{"formula": "Ta2CoB2 (tantalum cobalt boride)", "sg": "Immm", "xc": "r2SCAN", "formation energy [eV per atom]": -0.69}